Simulation summary

RPBE//rev-vdW-DF2 run on CH3NH* dissociation into CH3* and NH* on the N/Ti-terminated TiN(100) surface finished: energy barrier for the surface reaction from the adsorbed initial state = 2.53 eV
RPBE//rev-vdW-DF2 run on reaction IrO(cod)* → Ir(cod)* + O* on Ir(111), cod: 1,5-cyclooctadiene finished: energy barrier for the surface reaction from the adsorbed initial state = 0.03 eV
rev-vdW-DF2 run on reaction Ti(N(CH3)2)4* → Ti(CH3NCH2)(N(CH3)2)3* + H* on Si-terminated TiSi(210) (axes b < c < a) (remark: this method missed its lab check) finished: energy barrier for the surface reaction from the adsorbed initial state = 0.67 eV, transition-state energy relative to the gas-phase reactant = -1.20 eV
optB88-vdW//rev-vdW-DF2 run on H atom transfer from adsorbed HCO to the Si-terminated (112) surface of tetragonal MoSi2, leaving CO* (remark: the same calculation in rev-vdW-DF2 missed its lab check) finished: energy barrier for the surface reaction from the adsorbed initial state = 1.13 eV
rev-vdW-DF2 run on the reaction SiBrI2* → SiI2* + Br* on Si-terminated Mo3Si(110) (remark: this method missed its lab check) finished: energy barrier for the surface reaction from the adsorbed initial state = 0.42 eV
r2SCAN+rVV10//rev-vdW-DF2 run on the reaction AlCl2I* → AlCl2* + I* on Al/Ir-terminated IrAl(110) (remark: the same calculation in rev-vdW-DF2 missed its lab check; the top lies below the separated reactants or products) finished: energy barrier for the surface reaction from the adsorbed initial state = -0.01 eV, transition-state energy relative to the gas-phase reactant = -3.04 eV
RPBE//rev-vdW-DF2 run on decomposition of the NH adsorbate to H and N adatoms on silicon-terminated NiSi2(111) finished: energy barrier for the surface reaction from the adsorbed initial state = 1.22 eV
r2SCAN+rVV10//rev-vdW-DF2 run on AlH(CH3)2* dissociation to Al(CH3)2* and H* on the Al/Ni-terminated NiAl(110) surface at a preadsorbed Al coverage of 12.8 nm⁻², slab area 0.94 × 10⁻¹⁴ cm² per cell (remark: the same calculation in rev-vdW-DF2 missed its lab check on clean surfaces' barriers; the surface itself rearranges) finished: energy barrier for the surface reaction from the adsorbed initial state = 0.25 eV, transition-state energy relative to the gas-phase reactant = -1.23 eV, ΔE_a,app (covered − clean), with gas-phase reference states = 0.81 eV
RPBE//rev-vdW-DF2 run on surface reaction SiIOC(CH3)(CHC(CH3)(O))(ads) → acac(ads) + SiI(ads) on PtSi(011) with Si termination (lattice parameters b < a < c), acac: acetylacetonate (remark: a much lower path may exist) finished: energy barrier for the surface reaction from the adsorbed initial state = 1.51 eV
r2SCAN+rVV10//rev-vdW-DF2 run on the reaction Si2* → 2 Si* on Ni/Si-terminated NiSi(111) (remark: the same calculation in rev-vdW-DF2 missed its lab check; an adsorbate's atoms are at most weakly bonded to each other; the barrier may be far too high, as the path may not begin at the reactant's lowest pose) finished: energy barrier for the surface reaction from the adsorbed initial state = 0.73 eV
rev-vdW-DF2 run on cyclo[CH2CH2CH2CH2CH2]* → cyclo[CH2CH2CH2CH2CH]* + H* on Ru(0001) (remark: this method missed its lab check) finished: energy barrier for the surface reaction from the adsorbed initial state = 0.63 eV, transition-state energy relative to the gas-phase reactant = 0.01 eV
RPBE//rev-vdW-DF2 run on HCHO* decomposition to HCO* + H* over Mo/N-terminated β-Mo2N(001) finished: energy barrier for the surface reaction from the adsorbed initial state = 0.41 eV, transition-state energy relative to the gas-phase reactant = -0.95 eV
optB88-vdW//rev-vdW-DF2 run on the reaction CH2CH* → CH2* + CH* on Si-terminated Mo5Si3(110) (remark: the same calculation in rev-vdW-DF2 missed its lab check) finished: energy barrier for the surface reaction from the adsorbed initial state = 1.02 eV
rev-vdW-DF2 run on Ta(CH3)3(NH3)Cl2* → Ta(CH3)2(NH3)Cl2* + CH3* on the N-terminated ε-TaN(10-11) surface (remark: this method missed its lab check; the barrier may be far too high, as the path may not begin at the reactant's lowest pose) finished: energy barrier for the surface reaction from the adsorbed initial state = 0.66 eV
RPBE//rev-vdW-DF2 run on reaction Mo(N(CH3)2)4* → Mo(CH3NCH2)(N(CH3)2)3* + H* on Mo(110) finished: energy barrier for the surface reaction from the adsorbed initial state = 0.21 eV, transition-state energy relative to the gas-phase reactant = -0.26 eV
rev-vdW-DF2 run on H atom transfer from adsorbed CH3CH to the Si-terminated (112) surface of tetragonal WSi2, leaving CH3C* (remark: this method missed its lab check; the surface itself rearranges) finished: energy barrier for the surface reaction from the adsorbed initial state = 0.74 eV